Simulation summary

DD-PBE0 + transition-state theory with r2SCAN prefactors run on an O vacancy in amorphous InGaZnO4 of low density (4.75 g/cm³), 168-atom sample no. 7 (remark: a learned potential made the glass; not checked against measurements) finished: log10 of the defect's diffusivity in cm²/s (charge +2, at 100 °C) = -25.5, log10 of the defect's diffusivity in cm²/s (charge +2, at 200 °C) = -20.8, log10 of the defect's diffusivity in cm²/s (charge +2, at 300 °C) = -17.7, log10 of the defect's diffusivity in cm²/s (charge +2, at 400 °C) = -15.6
r²SCAN run on 4H-SiC in P63mc, B on C's site next to F on C's site, 4H polytype, charge 0, on the C site with 4 Si at 1.89 Å (remark: such values missed their lab check; the frozen core may make Si's shifts 10 to 20% too large) finished: initial-state Si 2p binding-energy shift from the perfect crystal (one atom 1.7 Å from the defect's centre) = -0.63 eV, initial-state Si 2p binding-energy shift from the perfect crystal (mean over 2 atoms 2.3 Å from the defect's centre) = -0.65 eV, initial-state Si 2p binding-energy shift from the perfect crystal (mean over 2 atoms 2.4 Å from the defect's centre) = 1.11 eV, initial-state Si 2p binding-energy shift from the perfect crystal (one atom 2.9 Å from the defect's centre) = 0.12 eV, initial-state Si 2p binding-energy shift from the perfect crystal (one atom 3.3 Å from the defect's centre) = -0.05 eV, initial-state Si 2p binding-energy shift from the perfect crystal (one atom 3.5 Å from the defect's centre) = -0.59 eV
r²SCAN run on amorphous In-Zn oxide (In:Zn = 1:1), In atom (bonded to 6 O at 2.12 to 2.33 Å), defect-free, quenched sample 1 (remark: such values missed their lab check, which had only other elements; a learned potential made the glass) finished: quadrupole coupling C_Q of ¹¹⁵In = 205 MHz, field-gradient asymmetry η = 0.30
HSE06-D3(BJ)//r2SCAN+rVV10 run on a-Al2O3 (7.2 OH/nm²), reaction GaMe3 → GaMe2* + Me* (GaMe3 = trimethylgallium), 1.11 nm² supercell (remark: r2SCAN+rVV10 missed its lab check on barriers; one patch of a glass that a learned potential made; other bonds change too; the slab has a lower form) finished: transition-state energy (relative to the separated reactants) = 0.32 eV
r²SCAN run on cubic diamond (C), substitutional F impurity (remark: this charge state isn't settled) finished: distance from the F atom to its nearest neighbour, C (charge -2) = 1.32 Å, displacement of the F atom from the lattice site (charge -2) = 0.50 Å
r2SCAN+rVV10 run on 0°-aligned WSe2/WSe2 bilayer (bottom layer AbA, top layer BcB), strain: +2% biaxial, stacking order: bottom → top, anions: uppercase (remark: not checked against measurements) finished: electron transfer from the lower layer to the upper = 1.66 ×10¹² cm⁻²
DD-PBE0 on HSE06 geometries run on β-Si3N4, As atom occupying a Si lattice site, charge 0, spin 1/2, about Cs symmetry, nucleus: As with 4 N at 1.84 to 1.93 Å, part of the defect and with the most spin (remark: this charge is never the stable one) finished: quadrupole coupling eQVzz/h of ⁷⁵As = -53.0 MHz, net spin on the atom (in its Voronoi cell) = 0.299 electrons
ωB97X-D3(BJ) run on gaseous SnF(NH2)3⁺, doublet, cation of: triamidofluorotin finished: Hirshfeld charge on the Sn atom = 0.89 e, Hirshfeld charge on the F atom = -0.26 e, least positive Hirshfeld charge on one amido ligand = -0.01 e, most positive Hirshfeld charge on one amido ligand = 0.40 e, Hirshfeld spin population on the Sn atom = 0.03, Hirshfeld spin population on the F atom = 0.00
HSE06-D3(BJ) run on NH2-functionalized (101) face of α-cristobalite SiO2 (4.9 groups/nm²), band of the N-H stretch of NH2 bonded to Hf and Si (the lower in wavenumber of 2 such; one mode per cell) at the reacting site after the step N-H* + HfCl4 → N-HfCl3* + HCl, cell area 1.6 nm² (remark: one of several forms of this termination; the product may have lower forms) finished: mean length of the stretching bonds = 1.021 Å
a collision-limit estimate on r2SCAN-D4//PBE0-D3(BJ) run on gas-phase reaction [AlCl2(OH)]2 → 2 AlCl2(OH) (remark: not checked against measurements) finished: log10 of an upper bound on the high-pressure rate constant in s⁻¹ (200 °C) = -9.1, log10 of an upper bound on the high-pressure rate constant in s⁻¹ (300 °C) = -4.0, log10 of an upper bound on the high-pressure rate constant in s⁻¹ (400 °C) = -0.4
ωB97X-D3(BJ) run on gas-phase reaction SiCl(CH3)3 + Si(OSiH3)3 → Si(CH3)3 + SiCl(OSiH3)3, second reactant: a molecular model of an E′ centre, which is a threefold Si with an unpaired electron; surface modeled: silica finished: Si-Cl distance (reacting bond in the first reactant) = 2.08 Å, Si-Cl Mayer bond order (reacting bond in the first reactant) = 1.09, Hirshfeld charge on the Si in the first reactant = 0.39 e
r2SCAN+rVV10//rev-vdW-DF2 run on the reaction BF2* → BF* + F* on Mo(321) precovered with 23.4 B per nm², 1.11 nm² cell (remark: the same calculation in rev-vdW-DF2 missed its lab check on clean surfaces' barriers; the surface itself rearranges; the layer rearranges into a lower form than its reference; the layer has a lower arrangement that the search missed; the barrier may be too high, as the path starts above the reactants' lowest state) finished: reverse activation barrier from the separately adsorbed products = 0.93 eV
ωB97X-D3(BJ) run on gaseous ZrF2(OH)2⁺, doublet, cation of: difluorodihydroxozirconium finished: Zr-F distance (center to ligand) = 1.868 Å, shortest Zr-O distance (center to ligand) = 1.866 Å, longest Zr-O distance (center to ligand) = 2.268 Å, F-Zr-F angle = 114 degrees, smallest F-Zr-O angle = 107 degrees, largest F-Zr-O angle = 115 degrees
ωB97M(2)//PBE0-D3(BJ) run on gas-phase reaction WCl(NH2)5 → W(NH2)5 + Cl finished: bond dissociation enthalpy at 298 K = 274.9 kJ/mol
r²SCAN run on amorphous 1:2:1 indium-gallium-zinc oxide, O atom (neighbours Ga at 1.82 Å (which has 4 O), Ga at 1.96 Å (6 O), Zn at 1.97 Å (5 O)), pristine, quenched model 3 (remark: not checked against measurements; a learned potential made the glass) finished: initial-state O 1s binding-energy shift (relative to its element's mean in the defect-free film) = -0.17 eV
GGA-PBEsol run on a 2-atom Co cluster on Si(100)-(2×1), with one F on each dimer atom, lowest form found, including any reaction with the surface (remark: the same calculation in r2SCAN+rVV10 missed its lab check; an atom lies within the surface; it reacts with the surface, and a lower structure may well be missing) finished: binding energy per atom against isolated adatoms (positive if bound) = -0.04 eV, energy per atom relative to the bulk metal = 0.60 eV, binding energy per atom against free atoms (positive if bound) = 5.22 eV
PBEsol ΔSCF on r2SCAN+rVV10 geometries run on hydroxylated hexagonal La2O3(0001), with 10.0 OH per nm², O atom (in CH3O3S; bonded to S, and to 2 La of the surface; accepting an H bond from O) of the adsorbed product of the step OH* + MeSO3H → O3SMe* + H2O, coverage 0.83 per nm² (remark: not checked against measurements; one of several forms of this termination; the surface is metastable, as it has a lower form; the product may have lower forms; a little less sure, as it converged slowly) finished: core-level O 1s binding-energy shift (relative to O bonded to S in gaseous MeSO3H) = -2.36 eV
r2SCAN+rVV10 run on single Mn atom on freestanding monolayer h-BN with a divacancy, at the relaxed adatom position finished: Bader charge of Mn = 1.18 e, Hirshfeld moment of Mn = 4.15 μB, net spin moment = 5 μB, shortest Mn-N distance = 1.87 Å, shortest Mn-B distance = 2.19 Å
r2SCAN + T-matrix and Boltzmann transport run on diamond-cubic Ge in Fd-3m, Al at an interstitial site, q = +1, defect density 1×10²⁰ cm⁻³, RTA at 300 K, without phonon-carrier scattering (remark: this method missed its lab check on dopants that give free carriers) finished: phonon frequency (below which 50% of the heat is carried) = 1.1 THz, phonon mean free path (below which 50% of the heat is carried) = 870 nm
r²SCAN run on substitutional C on the Si site at the Si-terminated CoSi2(111)/Ta-terminated WC-type TaN(0001) coincidence interface, substituting on the most compressed Si site, one solute atom per 0.86 nm², matched at 7:12 surface cells, rotated by 10.9°, TaN strained by -2.2% and -2.2% (remark: not checked against measurements; an idealized interface, with no sites tried inside the TaN) finished: segregation energy from a substitutional site in bulk CoSi2 (negative if bound) = -1.67 eV
a collision-limit estimate on ωB97M-V//PBE0-D3(BJ) run on gas-phase reaction RhF2 → RhF + F (remark: not checked against measurements; spin-orbit coupling is treated only roughly; the program warned about an electronic state) finished: log10 of an upper bound on the high-pressure rate constant in s⁻¹ (200 °C) = -29.8, log10 of an upper bound on the high-pressure rate constant in s⁻¹ (300 °C) = -21.7, log10 of an upper bound on the high-pressure rate constant in s⁻¹ (400 °C) = -16.0
optB88-vdW//rev-vdW-DF2 run on the reaction NH* → H* + N* on Rh(211) (remark: not checked against measurements) finished: reaction energy (each species adsorbed separately) = -0.10 eV
DLPNO-CCSD(T)/CBS//B3LYP-D4 plus ωB97M-V/SMD solvation run on the aqueous cleavage of the Ge-O bond of Ge(OH)3-OSiH3 (a cluster model of SiGe's oxide) by HF2⁻, 3 further explicit waters, etchant at 1 mol/L, associative path (remark: this method missed its lab check) finished: Gibbs energy of the reactant complex relative to the separated reactants (25 °C) = 13.4 kJ/mol, Gibbs energy of the first transition state relative to the separated reactants (Ge-F forms, 25 °C) = 32.7 kJ/mol, Gibbs energy of the intermediate relative to the separated reactants (adduct, 25 °C) = 17.3 kJ/mol, Gibbs energy of the second transition state relative to the separated reactants (Ge-O breaks and H transfer, 25 °C) = 41.8 kJ/mol, Gibbs energy of the product complex relative to the separated reactants (25 °C) = 3.9 kJ/mol
HSE06+rVV10 on r2SCAN+rVV10 geometries run on lone bismuth atom on a free-standing one-layer 1H-WSe2 membrane with one vacant Se column (two Se atoms missing) (remark: not checked against measurements) finished: barrier to pass through the sheet from where it lands = 2.86 eV